Simulation summary

Calculations on the formation of CH* and C* from CHC* on the Si-terminated (011) facet of RhSi in the MnP structure (axis convention b < a < c) with harmonic transition-state theory on optB88-vdW//rev-vdW-DF2 (remark: the same calculation in rev-vdW-DF2 missed its lab check on barriers) yield a log10 of the forward rate constant in s⁻¹ at 200 °C of -14.2, a log10 of the forward rate constant in s⁻¹ at 300 °C of -9.4, a log10 of the forward rate constant in s⁻¹ at 400 °C of -6.0 and a log10 k_b (s⁻¹ per site, unit coverages) at 300 °C of 3.7.
Calculations on the reaction O-H* + Hf(MeCp)2Me(OMe) → O-Hf(MeCp)2Me* + MeOH (Hf(MeCp)2Me(OMe) = methoxo(methyl)bis(methylcyclopentadienyl)hafnium) at a full inhibitor layer of butanethiol (bound by BuSH + OH* → C4H9S* + H2O; 3.3 per nm²) on amorphous HfO2 with 6.7 OH per nm² (1.19 nm² cell) with r2SCAN+rVV10 (remark: a surface atom is drawn up, over an unknown barrier; an unconfirmed saddle; one patch of a glass that a learned potential made) yield an atoms-in-molecules (AIM) charge of the reacting H atom at the transition state of 0.63 e and an atoms-in-molecules (AIM) charge of the reacting Hf atom at the transition state of 2.28 e.
Calculations on EtOH adsorbed on fluorinated rutile TiO2(110), with 5.2 terminal F and 5.2 bridging F per nm² (molecular adsorption, coverage 0.87 nm⁻²) with r2SCAN+rVV10 (remark: the surface is metastable, as it has a lower form) yield an E_def,surf of 1.00 eV, a molecular deformation energy on adsorption of 0.05 eV, an interaction energy of adsorbate and substrate frozen in their adsorbed geometries of -1.73 eV and a nonlocal correlation contribution to the adsorption energy (dispersion) of -0.30 eV.
Calculations on a Ga atom (neighbours O at 1.82, 1.88 and 1.89 Å; nearest metal Zn at 3.16 Å; 1.81 Å from the defect) with the most spin in its sphere at an O vacancy (charge +1; the missing O was bonded to 2 Ga and 1 Zn; nearest metals Ga at 1.8 Å, Zn at 2.1 Å, Ga at 2.6 Å, Zn at 3.2 Å and Ga at 3.5 Å) in amorphous GaZnO_x (Ga/Zn = 1/1) with LAK on r2SCAN geometries (remark: not checked against measurements; a learned potential made the glass; the isotropic part lacks core polarization; this form is never the stable one in HSE06) yield an a_iso for ⁶⁹Ga of 2333 MHz, a ⁶⁹Ga hyperfine tensor eigenvalue closest to zero of 2256 MHz, an intermediate-magnitude ⁶⁹Ga A-tensor principal component of 2256 MHz and a ⁶⁹Ga hyperfine principal value (largest in magnitude) of 2487 MHz.
With r2SCAN+rVV10//rev-vdW-DF2, we obtain for Al(N(CH3)2)2Cp adsorbed on Al-terminated γ-TiAl(110) (remark: the same calculation in rev-vdW-DF2 missed its lab check on binding energies; the slab's lower magnetic state isn't used) a Gibbs free energy change on adsorption (harmonic) at 200 °C and 10 Pa of -1.08 eV, a Gibbs free energy change on adsorption (harmonic) at 300 °C and 10 Pa of -0.74 eV and a Gibbs free energy change on adsorption (harmonic) at 400 °C and 10 Pa of -0.40 eV.
With LAK on r2SCAN geometries, we obtain for an O atom (bonded to 3 In and 1 Zn; 3.64 Å from the defect) at an O vacancy holding one H (charge +1; as H on metal; the missing O was bonded to 3 In and 1 Zn; nearest metals In at 2.0 Å, In at 2.3 Å, In at 2.5 Å, Zn at 2.6 Å and Zn at 2.6 Å) in amorphous InZnO_x (In/Zn = 1/1) (remark: such values missed their lab check; a learned potential made the glass) a C_Q (e²qQ/h) of ¹⁷O of 1.83 MHz.
With transition-state theory on rev-vdW-DF2//r2SCAN+rVV10, we obtain for the reaction [C2H3O2]* + MoCl5 → Cl* + [C2H3O2]MoCl4* at a full inhibitor layer of acetic acid (bound by AcOH → C2H3O2* + ½ H2; 7.4 per nm²), less one molecule per cell, on clean (110) surface of tungsten (surface cell area 1.48 nm², p = 10 Pa) (remark: not checked against measurements; an upper limit; each molecule is taken to wait as the bound ion; from a constrained structure, not a true saddle; the adsorbed precursor is ionized, so this holds only at about one per cell; the true top may be higher; with estimated vibrations) a log10 of the rate constant from the adsorbed state in s⁻¹ at 400 °C of -12.4.
Calculations on lone niobium adatom on suspended monolayer 1H-WS₂ with a tungsten monovacancy (adsorption site, 80-atom periodic sheet) with r2SCAN+rVV10 yield a highest occupied level relative to vacuum on the atom side of -5.92 eV and a lowest unoccupied molecular orbital (LUMO) energy with respect to the vacuum on the atom's side of the sheet of -5.78 eV.
With a mean-field microkinetic model on RPBE//rev-vdW-DF2 (worse than guessing on published processes), we obtain for thermally activated (plasma-free) ALD of WSi₂ on tetragonal WSi₂(112) with Si termination, exposures in the order W(CH₃)₆, SiCl₄, H₂ (doses: 10 Pa for 2 s then 100 Pa for 10 s then 100 Pa for 10 s, with 5 s purges) (remark: this model missed its lab check; growth from the precursor alone may be false; the model has no sink for the precursor's carbon, so any that stays limits growth; saturation is unsure, as dense layers rebuild the surface; no growth of WSi2; that may be false, as this functional puts deposition too far uphill; not yet steady) a net Si deposition per ALD cycle at 400 °C of 0.00 atoms/nm² and a net W deposition per ALD cycle at 400 °C of 0.0052 atoms/nm².
With r2SCAN+rVV10, we obtain for wurtzite AlN with 16.7% Sc on the cation sublattice ((0001) thin film, in-plane biaxial strain +3%, one Al₄₀Sc₈N₄₈ quasirandom supercell, homogeneous ferroelectric switching along the path through the planar h-BN-like configuration) a switched charge density along c divided by two (P_s) of 105.7 μC cm⁻², an anion switching displacement relative to the cations (mean) of 0.964 Å and an effective charge per anion over the polarisation reversal path of -3.09 e.
Calculations on gaseous TiH2Cl2 (name: dichlorodihydridotitanium) with binary-encounter-Bethe (BEB) theory on Hartree-Fock orbitals with an ωB97M-V threshold (remark: not checked against measurements; Hartree-Fock's electronic state may differ from DFT's) yield a maximum total ionisation cross section by electron impact of 9.99 Å² and an E(σ_max) for electron-impact ionization of 72 eV.
With r2SCAN meta-GGA, we obtain for a nitrogen interstitial defect (Nᵢ) in Mo₃Si in #223 (remark: not checked against measurements) a formation energy relative to the most stable N site in the extreme Mo-rich limit, where a native defect has zero formation energy of 0.20 eV, a formation energy relative to the most stable N site in the extreme Si-rich limit, where a native defect has zero formation energy of 0.13 eV and a formation energy relative to the most stable N site, at the midpoint of the chemical potential range of 0.00 eV.
Calculations on a regular C-C bond near the interface of SiO2 on the polar faces of 4H-SiC (model 4) (1.1 Å into the 4H-SiC from interface 1, the Si face, (0001), of 4H-SiC against SiO2, total charge 0, reaction: C-C + HCl → C-Cl + H-C) with HISS (remark: one path at one site in one model; more than one step, with one saddle converged; not checked against measurements) yield an activation barrier in the forward direction of 4.47 eV and a backward barrier of 0.25 eV.
Calculations on an In atom (bonded to 5 O at 2.07 to 2.33 Å) in In₂O₃ (amorphous) (defect-free quenched configuration #1) with LAK on r2SCAN geometries (remark: such values missed their lab check, which had only other elements; a learned potential made the glass) yield a ¹¹⁵In quadrupole coupling C_Q (eQV_zz/h) of -244 MHz.
Calculations on the aqueous cleavage of the Si-C bond of Si(OH)3-CH2SiH3 (a cluster model of SiC or SiCO) by HF2⁻ (1 further explicit water, etchant at 1 mol/L, associative path) with r2SCAN-D4/SMD//B3LYP-D4 (remark: this method missed its lab check; B3LYP-D4 and ωB97M-V disagree, so the saddle may be misplaced; with so few waters the separated reactants lie too high, so the etchant seems too reactive) yield a largest free energy barrier at 25 °C measured from the reactants or any preceding minimum of 122.9 kJ mol⁻¹ and a log10 k (Eyring, per bond, k in s⁻¹, 25 °C, 1 M etchant) of -8.7.
With HSE06 on r2SCAN+rVV10 geometries, we obtain for La on the Hf sublattice paired with a missing O atom at the 180° ferroelectric domain wall on (100) in polar orthorhombic (Pca2₁) Hf₀.₅Zr₀.₅O₂ (with the tetragonal pattern reversed and the polar layers in register, cations ordered in planes that alternate along c, charge +1, defect at (0, 0, 0) and (0.25, -0.25, 0.25) of the non-polar parent's cell, 3-fold O site, one defect per 51 Å² of wall, wall moving with oxygen crossing the cation plane) (remark: not checked against measurements) a domain-wall motion barrier without the defect, for the same wall area of 0.106 eV.
Calculations on gaseous CrOCl⁻ (quintet, anion of: chlorooxochromium) with ωB97X-D3(BJ) yield a R_Cr–O of 1.653 Å, a R_Cr–Cl of 2.313 Å and an angle Cl-Cr-O of 141 °.
With scalar-relativistic PBE0, we obtain for a neutral B atom interacting with a neutral In atom in vacuum (state: lowest found, energy reference: free atoms) (remark: not checked against measurements) a pair interaction energy at an interatomic distance of 1.5 Å of 4.449 eV, a pair interaction energy at an interatomic distance of 1.6 Å of 2.158 eV, a pair interaction energy at an interatomic distance of 1.8 Å of -0.434 eV and a pair interaction energy at an interatomic distance of 2 Å of -1.458 eV.
Calculations on Pca2_1 ZrO₂:(Ga,Sc) with 6.25% Ga and 6.25% Sc on the cation sublattice and 3.12% charge-compensating V_O on the O sublattice (no applied stress, Zr₂₈Ga₂Sc₂O₆₂ quasirandom supercell (one configuration), homogeneous reversal via polar-spacer layer interchange) with DFT (PBEsol) (remark: not checked against measurements; the polar phase is strongly distorted) yield a barrier height for polarization switching of 43.8 meV per formula unit, an energy difference between the reversed and initial states at fixed dopant positions of 41.6 meV per formula unit and a switched charge density along c divided by two (P_s) of 40.7 μC cm⁻².
With r2SCAN+rVV10, we obtain for the band of the torsion of OH bonded to Si (one mode per cell) at the reacting site before the step O-H* + SiH3(NiPr2) → O-SiH3* + HNiPr2 on amorphous SiO₂ with 4.1 OH/nm² (cell area 1.5 nm²) (remark: such values missed their lab check in r2SCAN+rVV10; one small patch, and a learned potential made the glass; less sure, as it couples to atoms that were held) a wave number (harmonic) of 530 cm-1 and a harmonic band position after H → D exchange of 388 cm-1.
Calculations on a Ga atom (bonded to 4 O; 3.51 Å from the defect) at an O vacancy holding two H (charge +2; as one H on metal and a hydroxyl; the missing O was bonded to 3 Ga; nearest metals Ga at 1.8 Å, Ga at 1.8 Å, Ga at 2.6 Å, Ga at 3.1 Å and Ga at 3.5 Å) in Ga₂O₃ (amorphous) with LAK on r2SCAN geometries (remark: such values missed their lab check; a learned potential made the glass) yield a ⁷¹Ga quadrupolar coupling constant C_Q of 15.8 MHz.
With r2SCAN ΔSCF, we obtain for a vacancy (VGe) in diamond-cubic Ge in #227 (at the measured lattice, charge -4, atom: Ge with 4 Ge at 2.50 to 3.09 Å, 2.0 Å from the defect) (remark: such values missed their lab check; one k-point can split like atoms by about 0.3 eV) a ΔBE(Ge 2p) vs. defect-free bulk of -1.38 eV, an initial-state Ge 2p binding-energy shift with respect to the pristine crystal of -1.38 eV and a final-state contribution to the Ge 2p core-level shift relative to the perfect crystal of 0.00 eV.
Calculations on tantalum on the gallium site (TaGa) in zinc-blende GaP with DD-RSH-CAM (remark: spin-orbit coupling matters here, and is left out; less sure for a partly filled d or f shell) yield an ε(+/2+) − E_v of 0.34 eV, an E_c − ε(+/2+) of 1.97 eV, an ε(0/+) − E_v of 0.86 eV, an E_c − ε(0/+) of 1.45 eV, an ε(-/0) − E_v of 2.14 eV and an E_c − ε(-/0) of 0.17 eV.
Calculations on a shorted capacitor of wurtzite GaN (0001) between N-ended ZrN(111) electrodes (8 cation planes thick, rock-salt ZrN strained to fit the film, abrupt single-domain model) with r2SCAN+rVV10 (remark: this method missed its lab check; carriers spilled into the film in r2SCAN+rVV10, so barriers and fields reflect a pinned band edge, not the interface; includes any change in the interface's bonding) yield a switching-induced shift of the electron injection barrier (P away from minus toward the electrode) of -1.16 eV, a Φ_n(P away from electrode) − Φ_n(P toward electrode), scaled to a thick film of -1.11 eV and an effective screening length λ_eff of -0.037 Å.
With r2SCAN-D4//ωB97X-D3(BJ), we obtain for the GaH⁻ + H dissociation channel of electron attachment to an isolated GaH₂ molecule (remark: not checked against measurements) a reaction threshold energy from thermochemistry at 0 K of 1.54 eV.
With rev-vdW-DF2, we obtain for CH₂NH₂_ads on ruthenium (0001) a nearest surface Ru distance from adsorbate C of 2.17 Å, a nearest surface Ru distance from adsorbate N of 2.16 Å, a longest carbon-hydrogen bond length in the adsorbate of 1.14 Å, a length of the C–N bond in the adsorbed state of 1.48 Å and a longest nitrogen-hydrogen bond length in the adsorbate of 1.03 Å.
Calculations on polar orthorhombic (Pca21) HfO2 with Ti on 6.25% of the cation sites ((111) film at -3% biaxial strain, one quasi-random Hf30Ti2O64 cell, uniform polarization reversal through the tetragonal structure) with r2SCAN+rVV10 yield a V_TS per cation of 32.68 Å3 and a calculated electronic band gap (at the transition state) of 3.3 eV.
With optB88-vdW//rev-vdW-DF2, we obtain for Cl transfer from adsorbed SiCl₂N(C(CH₃)(NCH(CH₃)₂))(CH(CH₃)₂) to the Co/Si-terminated CoSi(100) surface (forming SiClN(C(CH₃)(NCH(CH₃)₂))(CH(CH₃)₂)* and Cl*) (remark: not checked against measurements) a surface reaction energy ΔE, each adsorbate in its own cell of 0.26 eV.
With rev-vdW-DF2, we obtain for CH₂CCCH_ads on rhodium (211) a nearest surface Rh distance from adsorbate C of 1.96 Å, a length of the C–H bond in the adsorbed state of 1.10 Å and a maximum C-C bond length within the adsorbate of 1.43 Å.
Calculations on a neutral Sr atom interacting with a neutral Ag atom in vacuum (lowest electronic state found, interaction energy divided by the bare nuclear Coulomb repulsion) with scalar-relativistic r2SCAN (remark: not checked against measurements) yield a ratio of the interatomic potential to the unscreened nuclear Coulomb repulsion at 2.2 Å of 2.55e-05, a ratio of the interatomic potential to the unscreened nuclear Coulomb repulsion at 2.4 Å of -6.86e-05 and a ratio of the interatomic potential to the unscreened nuclear Coulomb repulsion at 2.6 Å of -0.000125.
Calculations on phosphorus on the hafnium site (PHf) in ordered Hf₀.₅Zr₀.₅O₂ in #2 (ordered alloy) with r2SCAN meta-GGA yield a d_NN(P–O) at q = +1 of 1.53 Å, a P off-site displacement, q = +1 of 0.67 Å, a d_NN(P–O) at q = -1 of 1.64 Å and a P off-site displacement, q = -1 of 0.59 Å.
With PBEsol (partly with r2SCAN force constants) + T-matrix and Boltzmann transport, we obtain for vanadium on the carbon site in 4H-SiC (1 × 10²⁰ cm⁻³ neutral defects at C k sites of the 4H polytype, 3 unpaired electrons each, off-site V after relaxation (similar to a vacancy–interstitial pair), isotropic average) (remark: the same calculation in r2SCAN missed its lab check; leaves out scattering by the defect's spin or reorientation; from a small supercell, whose images affect the defect strongly) a κ_L (300 K, boundary MFP 20 nm) of 20.7 W/m-K, a κ_L (300 K, boundary MFP 100 nm) of 38.6 W/m-K and a κ_L (300 K, boundary MFP 1000 nm) of 68.2 W/m-K.